{"compound": "SnSi2", "space_group": "P3m1", "system": "(11-20) surface, 6.2 Å film, hydrogen-capped", "method": "r²SCAN+rVV10", "ionisation energy [eV]": 4.90}
{"compound": "TaWTiN₃", "space_group": "P3", "method": "DFT-PBEsol", "unit cell dimension a [Å]": 5.101, "c-axis length [Å]": 2.823}